DFT results

With r²SCAN+rVV10, we obtain for NbHSe2 (space group No. 160) a geometric thickness of one layer (without vdW radii) of 3.50 angstrom, a relaxation strain of the exfoliated layer of 0.0 %, a bulk layer spacing d of 6.68 angstrom and a shortest distance between atoms in adjacent layers of 3.74 angstrom.
With r²SCAN, we obtain for the (010) orthorhombic yttrium tungstate surface (terminated by 2 O over 2 O, W and 2 W, from the bulk band edges) an EA of 4.90 eV.
Calculations on a self-trapped hole in SrYF5 (space group C2/c) with r²SCAN yield a self-trapping energy E_ST of 1.85 eV, an E_t − E_v of 4.70 eV and an energy cost of the lattice distortion of 2.85 eV.
Calculations on the Se self-interstitial (Se_i) in Tl2HfSe3 (space group No. 11) with r²SCAN+rVV10 with HSE06 band edges (remark: further charges may be stable) yield a (0/2−) CTL above the VBM of 0.69 eV and a (0/2−) CTL below the CBM of 0.34 eV.
With r²SCAN with HSE06 band edges, we obtain for a W dopant on a Ta site (WTa) in double perovskite Sr2ScTaO6 (space group No. 14) (remark: further charges may be stable) a number of unpaired electrons in the +1 charge state of 0.00, a number of unpaired electrons in the 0 charge state of 1, a number of unpaired electrons in the -1 charge state of 2 and a number of unpaired electrons in the -2 charge state of 3.
With r²SCAN, we obtain for the (110) BeZnSi2P4 surface (space group No. 82) (terminated by ZnSiP2 over BeSiP2, from the bulk band edges) an ionisation energy of 5.66 eV.
Calculations on the (112) DyRhIn5 surface (space group No. 123) (terminated by 2 In over DyRhIn) with r²SCAN yield a specific surface energy of 0.90 J/m².
With r²SCAN, we obtain for a neutral Gd vacancy defect (VGd) in perovskite gadolinium orthogallate (at the Gd-rich extreme) a formation energy of the unrelaxed defect of 15.15 eV and a total moment difference (final − initial) of 6 μ_B.
With r²SCAN+rVV10, we obtain for a statistically disordered mixed crystal of Mg0.378Zn0.622Te (space group No. 216) a mean atomic volume of 30.0 A^3/atom.
Calculations on the (100) CuC4N2H4Cl2 surface (space group No. 12) (terminated by 2 H over Cl) with r²SCAN+rVV10 yield an E_cleav of 22.5 meV Å⁻² and a mean of the two principal surface stresses (tension positive) of 0.1 N/m.
Calculations on the Mg–Si complex (MgB–SiB) in cubic boron nitride with r²SCAN yield a (1+/0) CTL above the VBM of -0.09 eV.
Calculations on an electron trapped by its own lattice distortion in Al2GeSe (space group No. 122) with r²SCAN (remark: no self-trapped carrier was found) yield a self-trapping energy E_ST of 0.00 eV.
With r²SCAN+U+rVV10, we obtain for Mn(OH)Br (space group No. 12) a bulk layer spacing d of 5.59 angstrom and a shortest distance between atoms in adjacent layers of 2.74 angstrom.
Calculations on an electron trapped by its own lattice distortion in α-lead(II) oxide (space group No. 129) with r²SCAN+rVV10 (remark: no self-trapped carrier was found) yield a self-trapping energy E_ST of 0.00 eV.
With r²SCAN, we obtain for a neutral Hf vacancy defect (VHf) in Hf6CoGa2 (space group No. 189) (3g position, fractional coordinates 0.75, 0, 0.5, Hf-rich chemical potential) a formation energy of 3.08 eV.
Calculations on an In dopant on a Ta site (InTa) in B-tantalum pentoxide with HSE06 (remark: further charges may be stable) yield a (0/1−) CTL above the VBM of 0.87 eV, a (0/1−) CTL below the CBM of 3.83 eV, a (1−/2−) CTL above the VBM of 1.27 eV and a (1−/2−) CTL below the CBM of 3.43 eV.